Simulation summary

HfTa3Co2 (Fmm2) by r²SCAN → hyperbolic window width 0.00 eV, average interband dielectric loss factor ε″ over the 800–2500 nm band 59
Ta5Mo3 (P2/m) by r²SCAN → ε2^inter(3 eV) 20, ε2^inter(5 eV) 18
Ag2Co3(P2O7)2 (P-1) by r²SCAN+U → elastic modulus c45 -3.4 GPa, elastic modulus c46 1.1 GPa, elastic modulus c56 8.0 GPa
KLiSb2Se4 (Cmcm), 121Sb Mössbauer spectrum by r²SCAN+rVV10 → antimony isomer shift referenced to InSb -7.53 mm/s, Mössbauer quadrupole coupling of antimony -0.77 mm/s, principal component of the electric field gradient at the antimony site 1.75 ×10²¹ V/m², ηQ(Sb) 0.46
LiBi2MnO6 (R3) by r²SCAN+U → ab-plane hole mass 3.9 m_e, hole effective mass along c 18 m_e
CaSbO2I (P21/m) by r²SCAN shifted to the HSE06 gap → refractive index n (λ → ∞) 2.10, ε∞ 4.43, refractive index at 589 nm 2.18, optical birefringence (λ → ∞) 0.093, Δn(589 nm) 0.112, Abbe value 20
SrRhPdGe2 (I-4m2) by r²SCAN → ε2^inter(0.5 eV) 74, ε2^inter(0.75 eV) 32, ε2^inter(1 eV) 20, ε2^inter(1.25 eV) 13, ε2^inter(1.5 eV) 12, ε2^inter(2 eV) 10
LiVP2O7 (P21) by r²SCAN+U → incompressibility 70 GPa